Task: estimate the PBEsol on HSE06 geometries result for manganese on the gallium site (Mn<sub>Ga</sub>) in beta-Ga<sub>2</sub>O<sub>3</sub> (charge -1, spin 5/2, on the Ga site with 6 O at a mean 2.00 Å, about Cs symmetry, nucleus: O with 2 Ga at 1.80 Å and 1 Mn at 2.06 Å, 2.06 Å from the atom with the most spin).
Answer: isotropic hyperfine interaction with the oxygen-17 nucleus -13.2 MHz, electron–nuclear dipolar coupling constant T for ¹⁷O (A∥ = A<sub>iso</sub> + 2T) -0.65 MHz, electric quadrupole interaction constant eQV_zz/h of O-17 5.72 MHz and ∫(ρ↑ − ρ↓) dV over the atom's Voronoi cell 0.068 electrons

Task: estimate the HSE result for a silicon–silicon defect pair (Si<sub>Y</sub>–Si<sub>Y</sub>) in C-type Y<sub>2</sub>O<sub>3</sub> (charge +1, spin 1/2, on the Y site with 6 O at a mean 2.28 Å and the Y site with 6 O at a mean 2.28 Å, about C1 symmetry, nucleus: O with 4 Y at 2.20 to 2.33 Å, 3.99 Å from the atom with the most spin) (remark: this charge is never the stable one).
Answer: isotropic hyperfine interaction with the oxygen-17 nucleus -13.6 MHz, electron–nuclear dipolar coupling constant T for ¹⁷O (A∥ = A<sub>iso</sub> + 2T) -2.50 MHz, electric quadrupole interaction constant eQV_zz/h of O-17 -0.72 MHz, η 0.43, ∫(ρ↑ − ρ↓) dV over the atom's Voronoi cell 0.056 electrons and s-orbital spin population in the atom's PAW sphere 0.002 electrons

Task: estimate the DD-PBE0 on HSE06 geometries result for tungsten on the hafnium site (W<sub>Hf</sub>) in o-HfO<sub>2</sub> in Pca2<sub>1</sub> (charge -1, spin 3/2, about C1 symmetry, nucleus: O with 3 Hf at 2.03 to 2.12 Å, 2.79 Å from the atom with the most spin) (remark: the electron may be partly the host's own).
Answer: isotropic hyperfine interaction with the oxygen-17 nucleus -10.6 MHz, electron–nuclear dipolar coupling constant T for ¹⁷O (A∥ = A<sub>iso</sub> + 2T) -1.11 MHz, electric quadrupole interaction constant eQV_zz/h of O-17 0.81 MHz and ∫(ρ↑ − ρ↓) dV over the atom's Voronoi cell 0.043 electrons

Q: What does HSE give for Na on Mg's site next to Na on Mg's site in MgO in Fm-3m (charge -1, spin 1/2, about C2v symmetry, nucleus: O with 4 Mg at 2.05 to 2.19 Å and 2 Na at 2.30 Å, with the most spin) (remark: HSE06, which gave the structure, may spread the hole too far)?
A: The isotropic hyperfine interaction with the oxygen-17 nucleus is -34.3 MHz, the electron–nuclear dipolar coupling constant T for ¹⁷O (A∥ = A<sub>iso</sub> + 2T) is -103 MHz, the electric quadrupole interaction constant eQV_zz/h of O-17 is -13.0 MHz, the η is 0.09, the ∫(ρ↑ − ρ↓) dV over the atom's Voronoi cell is 0.675 electrons and the s-orbital spin population in the atom's PAW sphere is 0.009 electrons.

Q: What does PBEsol on HSE06 geometries give for a gallium–nitrogen defect pair (Ga<sub>Hf</sub>–N<sub>O</sub>) in ZrHfO<sub>4</sub> in Pc (polar orthorhombic phase, Hf and Zr in alternate (001) planes, charge +3, spin 1/2, on the O site with 1 Hf and 2 Zr at a mean 2.11 Å, about C1 symmetry, nucleus: O with 1 N at 1.30 Å, 1 Zr at 2.20 Å and 1 Hf at 2.42 Å, 1.3 Å from the atom with the most spin)?
A: The isotropic hyperfine interaction with the oxygen-17 nucleus is -14.1 MHz, the electron–nuclear dipolar coupling constant T for ¹⁷O (A∥ = A<sub>iso</sub> + 2T) is -44.0 MHz, the electric quadrupole interaction constant eQV_zz/h of O-17 is -10.6 MHz and the ∫(ρ↑ − ρ↓) dV over the atom's Voronoi cell is 0.258 electrons.

Task: estimate the HSE result for a vacancy–vacancy defect pair (V<sub>Ge</sub>–V<sub>O</sub>) in hexagonal GeO<sub>2</sub> (charge +1, spin 1/2, about C1 symmetry, nucleus: O with 1 O at 1.45 Å and 1 Ge at 1.81 Å, part of the defect, 2.82 Å from the atom with the most spin).
Answer: isotropic hyperfine interaction with the oxygen-17 nucleus -7.74 MHz, electron–nuclear dipolar coupling constant T for ¹⁷O (A∥ = A<sub>iso</sub> + 2T) -2.90 MHz, electric quadrupole interaction constant eQV_zz/h of O-17 -18.2 MHz, η 0.65, ∫(ρ↑ − ρ↓) dV over the atom's Voronoi cell 0.015 electrons and s-orbital spin population in the atom's PAW sphere 0.001 electrons

Task: estimate the r2SCAN on HSE06 geometries result for an yttrium–yttrium defect pair (Y<sub>Zr</sub>–Y<sub>Zr</sub>) in tetragonal ZrSiO<sub>4</sub> in I4<sub>1</sub>/amd (charge -1, spin 1/2, about Cs symmetry, nucleus: O with 1 Si at 1.61 Å, 1 Y at 2.23 Å and 1 Zr at 2.23 Å, 2.97 Å from the atom with the most spin, mean of 2 alike) (remark: in a test radical the isotropic part was over 25% off the all-electron value).
Answer: isotropic hyperfine interaction with the oxygen-17 nucleus -5.19 MHz and electron–nuclear dipolar coupling constant T for ¹⁷O (A∥ = A<sub>iso</sub> + 2T) -5.83 MHz

Task: estimate the r2SCAN on HSE06 geometries result for a hafnium–sulfur defect pair (Hf<sub>Si</sub>–S<sub>O</sub>) in low quartz (SiO<sub>2</sub>) (charge +1, spin 1/2, about C1 symmetry, nucleus: O with 2 Si at 1.60 to 1.62 Å, 3.05 Å from the atom with the most spin, the lower in isotropic coupling's size of 2 such) (remark: in a test radical the isotropic part was over 25% off the all-electron value).
Answer: isotropic hyperfine interaction with the oxygen-17 nucleus -3.24 MHz and electron–nuclear dipolar coupling constant T for ¹⁷O (A∥ = A<sub>iso</sub> + 2T) -4.95 MHz

Q: What does PBEsol on HSE06 geometries give for rhodium on the zirconium site (Rh<sub>Zr</sub>) in monoclinic ZrO<sub>2</sub> (charge 0, spin 1/2, about C1 symmetry, nucleus: O with 1 Rh at 1.97 Å and 2 Zr at 2.17 to 2.21 Å, 1.97 Å from the atom with the most spin)?
A: The isotropic hyperfine interaction with the oxygen-17 nucleus is -4.83 MHz, the electron–nuclear dipolar coupling constant T for ¹⁷O (A∥ = A<sub>iso</sub> + 2T) is -20.7 MHz, the electric quadrupole interaction constant eQV_zz/h of O-17 is -5.28 MHz and the ∫(ρ↑ − ρ↓) dV over the atom's Voronoi cell is 0.136 electrons.

Q: What does PBEsol on HSE06 geometries give for N on O's site next to interstitial H in hexagonal La2O3 in P-3m1 (charge +1, spin 1/2, on the O site with 6 La at a mean 2.73 Å, about C1 symmetry, nucleus: O with 4 La at 2.39 to 2.49 Å and 1 H at 2.41 Å, 3.02 Å from the atom with the most spin) (remark: this charge is never the stable one; another electronic state than HSE06's)?
A: The isotropic hyperfine interaction with the oxygen-17 nucleus is -0.30 MHz, the electron–nuclear dipolar coupling constant T for ¹⁷O (A∥ = A<sub>iso</sub> + 2T) is -1.99 MHz, the electric quadrupole interaction constant eQV_zz/h of O-17 is -0.45 MHz and the ∫(ρ↑ − ρ↓) dV over the atom's Voronoi cell is 0.012 electrons.

Task: estimate the DD-PBE0 on HSE06 geometries result for a zinc–vacancy defect pair (Zn<sub>Al</sub>–V<sub>Al</sub>) in corundum (Al<sub>2</sub>O<sub>3</sub>) (charge -2, spin 1, about C1 symmetry, nucleus: O with 3 Al at 1.87 to 1.93 Å, with the most spin).
Answer: isotropic hyperfine interaction with the oxygen-17 nucleus -28.9 MHz, electron–nuclear dipolar coupling constant T for ¹⁷O (A∥ = A<sub>iso</sub> + 2T) -63.9 MHz, electric quadrupole interaction constant eQV_zz/h of O-17 -13.8 MHz and ∫(ρ↑ − ρ↓) dV over the atom's Voronoi cell 0.824 electrons

Task: estimate the r2SCAN on HSE06 geometries result for scandium on the hafnium site (Sc<sub>Hf</sub>) in hafnon (HfSiO<sub>4</sub>) (charge 0, spin 1/2, about C1 symmetry, nucleus: O with 1 Si at 1.67 Å, 1 Hf at 2.16 Å and 1 Sc at 2.71 Å, with the most spin) (remark: a lower, rearranged state exists; in a test radical the isotropic part was over 25% off the all-electron value).
Answer: isotropic hyperfine interaction with the oxygen-17 nucleus -72.0 MHz and electron–nuclear dipolar coupling constant T for ¹⁷O (A∥ = A<sub>iso</sub> + 2T) -84.9 MHz

Task: estimate the PBEsol on HSE06 geometries result for a tin–oxygen defect pair (Sn<sub>In</sub>–O<sub>i</sub>) in cubic In<sub>2</sub>O<sub>3</sub> (charge 0, spin 1/2, on the In site with 6 O at a mean 2.19 Å, about C1 symmetry, nucleus: O with 4 In at 2.08 to 2.25 Å, 2.52 Å from the atom with the most spin) (remark: this charge is never the stable one).
Answer: isotropic hyperfine interaction with the oxygen-17 nucleus -5.47 MHz, electron–nuclear dipolar coupling constant T for ¹⁷O (A∥ = A<sub>iso</sub> + 2T) -6.10 MHz, electric quadrupole interaction constant eQV_zz/h of O-17 1.01 MHz and ∫(ρ↑ − ρ↓) dV over the atom's Voronoi cell 0.036 electrons

Q: What does HSE give for Ir on Zn's site in wurtzite ZnO in P63mc (charge +2, spin 1/2, about Cs symmetry, nucleus: O with 3 Zn at 2.01 to 2.03 Å and 1 Ir at 2.07 Å, 2.07 Å from the atom with the most spin) (remark: sensitive to the k-mesh; rough, as it's sensitive to the k-mesh)?
A: The isotropic hyperfine interaction with the oxygen-17 nucleus is -1.19 MHz and the electron–nuclear dipolar coupling constant T for ¹⁷O (A∥ = A<sub>iso</sub> + 2T) is -1.89 MHz.